DFT results

When interstitial B in alpha-quartz SiO2 (P3221) (charge +3, atom: Si with 4 O at 1.56 to 1.74 Å, 2.4 Å from the defect) is calculated with HSE06 ΔSCF on r2SCAN geometries (remark: such values missed their lab check; the frozen core may make Si's shifts 10 to 20% too large), the Si 2p core-level shift relative to the perfect crystal is 4.14 eV.

When a Si atom (bonded to 2 N at 1.80 to 1.98 Å and 1 Si at 2.34 Å; 1.4 Å from the defect's centre; 4.2 Å into the amorphous Si3N4 from the interface at the Ga face (0001) of GaN) at an N vacancy (charge -1; 5.1 Å into the amorphous Si3N4 from the interface at the Ga face (0001) of GaN) in a stack of Si₃N₄/GaN structure with polar interfaces is calculated with r2SCAN ΔSCF on HSE06 geometries (remark: atoms' shifts narrowly missed their lab check; one small model of the interface; includes a wider rearrangement of the stack; the frozen core made Si's shifts 12% too large in test molecules; not converged with the cell's size), the Si 2p CLS vs. mean BE inside defect-free a-Si₃N₄ is -2.77 eV.

When V_O-V_O in disilicon dinitride oxide (Si₂N₂O) (Cmc2₁) (charge +2, atom: Si with 3 N at 1.65 Å, 2.2 Å from the defect) is calculated with r2SCAN ΔSCF (remark: such values missed their lab check; the frozen core may make Si's shifts 10 to 20% too large), the Si 2p core-level shift relative to the perfect crystal is 1.62 eV, the initial-state component of the silicon 2p XPS chemical shift, referenced to the defect-free host is 1.85 eV and the final-state relaxation contribution to the Si 2p BE shift from the perfect-lattice value is -0.23 eV.

We ran r2SCAN ΔSCF on V_As-Si_Ga in cubic gallium arsenide (charge 0, atom: Si with 3 As at 2.45 to 2.46 Å, part of the defect) (remark: such values missed their lab check; one k-point can split like atoms by about 0.3 eV; the frozen core may make Si's shifts 10 to 20% too large) and found that its Si 2p BE shift referenced to the silicon-on-gallium defect with charge +1 is -1.46 eV, its initial-state component of the Si 2p XPS chemical shift, referenced to silicon substituting for gallium in the +1 charge state is -1.50 eV and its core-hole screening contribution to the Si 2p binding-energy shift with respect to substitutional Si_Ga with charge +1 is 0.04 eV.

When a Si atom (bonded to 1 F at 1.58 Å and 3 O at 1.60 to 1.62 Å; bonded to the added F; 2.5 Å into the amorphous SiO2 from the interface) at an O vacancy with added 2 F (charge 0; 0.4 Å into the amorphous SiO2 from the interface) in a stack of model 2 of the SiO₂/Si(001) interface is calculated with HSE06 ΔSCF (remark: atoms' shifts narrowly missed their lab check; one small model of the interface; the frozen core made Si's shifts 12% too large in test molecules), the Si 2p binding energy shift with respect to the same atom without the defect is 0.44 eV.

We ran r2SCAN ΔSCF on a Si atom (bonded to 3 O at 1.63 to 1.67 Å and 1 Si at 2.49 Å; 1.3 Å from the defect's centre; 4.4 Å into the amorphous SiO2 from the electrode's outer plane) at an O vacancy (3.8 Å into the amorphous SiO2 from the electrode's outer plane) in a stack of amorphous SiO₂ layer between (0001)-oriented ruthenium electrodes with an additional 1.1 oxygen atoms per square nanometre (remark: atoms' shifts narrowly missed their lab check; one small model of the interface; the shift's zero is unsure by a few tenths of an eV; the frozen core made Si's shifts 12% too large in test molecules) and found that its Si 2p binding energy minus its average over sites 3 to 5.5 Å from the metal in amorphous SiO₂ without the defect is -1.06 eV.

We ran r2SCAN ΔSCF on Hᵢ-Si_In in cubic indium oxide (charge +2, on the In site with 6 O at 2.13 to 2.23 Å, atom: Si with 4 O at 1.67 to 1.69 Å, part of the defect) (remark: such values missed their lab check; the frozen core may make Si's shifts 10 to 20% too large) and found that its Si 2p BE shift referenced to the silicon-on-indium defect with charge +1 is -0.11 eV, its initial-state component of the Si 2p XPS chemical shift, referenced to silicon substituting for indium in the +1 charge state is -0.41 eV and its core-hole screening contribution to the Si 2p binding-energy shift with respect to substitutional Si_In with charge +1 is 0.30 eV.

We ran HSE06 ΔSCF on a Si atom (bonded to 3 O at 1.63 to 1.71 Å and 1 Ti at 2.67 Å; bonded to the added Ti; 1.3 Å into the amorphous SiO2 from the interface) at Ti on Hf's site (charge -3; spin moment 1 μB; at the interface) in a stack of amorphous HfO2 on amorphous SiO2 (remark: atoms' shifts narrowly missed their lab check; one small model of the interface; the mean of any spin-split line; includes a wider rearrangement of the stack; atoms move off their sites; the frozen core made Si's shifts 12% too large in test molecules) and found that its Si 2p CLS vs. mean BE inside defect-free a-SiO₂ is -2.05 eV.

We ran HSE06 ΔSCF on r2SCAN geometries on interstitial B in diamond cubic Si (Fd-3m) (charge -1, atom: Si with 4 Si at 2.30 to 2.33 Å, bonded to the defect's own Si) (remark: such values missed their lab check; one k-point can split like atoms by about 0.3 eV; the frozen core may make Si's shifts 10 to 20% too large) and found that its Si 2p core-level shift relative to the perfect crystal is -0.83 eV.

When a Si atom (bonded to 3 O at 1.63 to 1.64 Å and 1 Si at 2.55 Å; 1.4 Å from the defect's centre; 4.5 Å into the amorphous SiO2 from the interface) at an O vacancy (charge 0; 5.5 Å into the amorphous SiO2 from the interface) in a stack of SiO2 on Si0.75Ge0.25(110) strained to Si is calculated with PBEsol ΔSCF on HSE06 geometries (remark: atoms' shifts narrowly missed their lab check; one small model of the interface; the frozen core made Si's shifts 12% too large in test molecules), the Si 2p binding energy shift with respect to the same atom without the defect is -0.53 eV, the Si 2p binding-energy shift excluding final-state screening, vs. the same atom with no defect is 0.01 eV and the final-state component of the Si 2p CLS vs. the same atom in the defect-free cell is -0.54 eV.

We ran PBEsol ΔSCF on HSE06 geometries on a Si atom (bonded to 3 O at 1.56 to 1.63 Å and 1 N at 1.78 Å; 4.2 Å from the defect's centre; 1.0 Å into the amorphous SiO2 from the interface at the N face (000-1) of GaN) at interstitial H (charge -1; 3.7 Å into the amorphous SiO2 from the interface at the N face (000-1) of GaN) in a stack of SiO2 on the polar faces of GaN (remark: atoms' shifts narrowly missed their lab check; one small model of the interface; the frozen core made Si's shifts 12% too large in test molecules) and found that its Si 2p binding energy shift with respect to the same atom without the defect is -0.48 eV, its Si 2p binding-energy shift excluding final-state screening, vs. the same atom with no defect is -0.49 eV and its final-state component of the Si 2p CLS vs. the same atom in the defect-free cell is 0.01 eV.

We ran HSE06 ΔSCF on a Si atom (bonded to 3 Si at 2.35 to 2.37 Å; 0.0 Å from the defect's centre; 0.4 Å into the Si from the Si/SiO2 interface at the channel's lower face) at a Si dangling bond (backed by three Si) (charge -1; 0.4 Å into the Si from the Si/SiO2 interface at the channel's lower face) in a stack of Al-doped HfO2/SiO2 on Si(001) (remark: atoms' shifts narrowly missed their lab check; one small model of the interface; the frozen core made Si's shifts 12% too large in test molecules) and found that its Si 2p core-level shift relative to the mean binding energy inside defect-free Si is -1.53 eV.

We ran r2SCAN ΔSCF on the V_O defect in zirconium silicate (ZrSiO₄) (I4₁/amd) (charge 0, atom: Si with 3 O at 1.67 to 1.68 Å, 1.4 Å from the defect) (remark: such values missed their lab check; the frozen core may make Si's shifts 10 to 20% too large) and found that its Si 2p core-level shift relative to the perfect crystal is -1.18 eV, its initial-state component of the silicon 2p XPS chemical shift, referenced to the defect-free host is -0.47 eV and its final-state relaxation contribution to the Si 2p BE shift from the perfect-lattice value is -0.71 eV.

We ran HSE06 ΔSCF on a Si atom (bonded to 3 O at 1.61 to 1.64 Å and 1 Si at 2.40 Å; bonded to the added O; 0.3 Å into the Si from the interface) at interstitial O (charge 0; 0.9 Å into the Si from the interface) in a stack of Si₄O₅N₂-covered Si(001) (remark: atoms' shifts narrowly missed their lab check; one small model of the interface; the frozen core made Si's shifts 12% too large in test molecules) and found that its Si 2p binding energy shift with respect to the same atom without the defect is 0.39 eV.

We ran HSE06 ΔSCF on a Si atom (bonded to 4 N at 1.72 to 1.88 Å; 2.3 Å from the defect's centre; 3.6 Å into the amorphous Si3N4 from the interface) at interstitial H (charge +1; 1.5 Å into the amorphous Si3N4 from the interface) in a stack of Si3N4 on Si(001) (remark: atoms' shifts narrowly missed their lab check; one small model of the interface; the frozen core made Si's shifts 12% too large in test molecules) and found that its Si 2p binding energy shift with respect to the same atom without the defect is 1.08 eV.

When a Si atom (bonded to 4 Si at 2.38 to 2.39 Å; 1.6 Å into the Si0.75Ge0.25 from the Si0.75Ge0.25/SiO2 interface at the channel's lower face) in a stack of Si₀.₇₅Ge₀.₂₅(001) channel strained to Si with HfO₂/SiO₂ as gate dielectric is calculated with PBEsol ΔSCF on HSE06 geometries (remark: atoms' shifts narrowly missed their lab check; one small model of the interface; the alloy is an ordered stand-in; the frozen core made Si's shifts 12% too large in test molecules), the EB − ⟨EB⟩ for Si 2p (average taken inside the Si₀.₇₅Ge₀.₂₅) is -0.10 eV, the Si 2p XPS shift (initial-state part, referenced to the average peak position inside the Si₀.₇₅Ge₀.₂₅) is -0.20 eV and the final-state (relaxation) component of the Si 2p chemical shift referenced to the mean peak position inside the Si₀.₇₅Ge₀.₂₅ is 0.10 eV.